Calculated properties

compound & space group & system & functional & result \\
\hline
Ti$_{6}$FeC$_{7}$(3$\bar{2}$$\bar{1}$2) slab & R$\bar{3}$, rhombohedral & - & DFT-r2SCAN & work function φ 4.40 eV \\
MgAl$_{2}$SbAsSe$_{4}$ & R3m, rhombohedral & - & vdW-DF3-opt2 & mean atomic volume 25.5 Å³ per atom \\
GeSi$_{2}$Se$_{6}$ & Cmce, orthorhombic & - & r2SCAN+rVV10 & ρ 4.18 g/cm3; energy relative to the most stable decomposition products 2 meV/atom; crystal binding energy relative to isolated atoms 3.76 eV per atom \\
TiBe$_{3}$O & P3, trigonal & - & DFT-r2SCAN & heat of formation -1.26 eV per atom \\
inverse Heusler Mn$_{2}$NiSn & - & - & DFT (LDA) & spin-spiral twist rate from the generalised Bloch theorem 0 ° per nm \\
V6Mo13N20 & P-3 & - & DFT-r2SCAN & net spin moment 0.00 μB per atom \\
FeTa$_{2}$Te$_{6}$ & C2/m, monoclinic & ISPIN = 1 & r2SCAN+rVV10 & ρ 8.40 g/cm3; crystal binding energy relative to isolated atoms 4.29 eV per atom; N(E$_{F}$) 0.631 per eV per atom \\
La$_{2}$BN$_{3}$ & P2$_{1}$, monoclinic & - & the learned potential PET-MAD, at its own relaxed structure and not DFT's & volume V after geometry optimisation with a machine-learned force field 14.57 Å³ per atom; MLIP formation energy (MLIP-relaxed structures) -1.508 eV per atom; ΔE$_{MLIP}$ vs. competing phases (all phases MLIP-relaxed) 78 meV/atom \\